Computed values

At the HISS+SOC level, CuWS4 [P2/c] (at 2 GPa) shows a volume of 18.4 Å³/atom.